First-principles data

crystal & symmetry & case & method & result \\
\hline
Nb5Pd2 & I4/mmm & (100) surface, 4.9 Å film & PBEsol+DMFT & largest lasting magnetic moment of any d shell in the paramagnetic regime 0.306 μB; maximum short-time (τ = 0) d-shell moment 1.843 μB; quasiparticle mass renormalization 1.185 \\
FeSi & Pm-3m & - & PBEsol+DMFT & largest lasting magnetic moment of any d shell in the paramagnetic regime 0.109 μB; maximum short-time (τ = 0) d-shell moment 1.553 μB; quasiparticle mass renormalization 1.309 \\
cubic CoNi$_7$ & Fm$\bar{3}$m & Pt-for-Ni substitution (Pt$_{Ni}$) (next to 12 Ni), 1 out of 28 & PBEsol+DMFT & largest lasting magnetic moment of any d shell in the paramagnetic regime 1.504 μB; maximum short-time (τ = 0) d-shell moment 1.831 μB \\
trigonal RuCoPbO$_6$ & P312 & neutral H interstitial (H$_{i}$), 27-atom simulation cell & PBEsol+DMFT & largest lasting magnetic moment of any d shell in the paramagnetic regime 1.545 μB; maximum short-time (τ = 0) d-shell moment 2.172 μB \\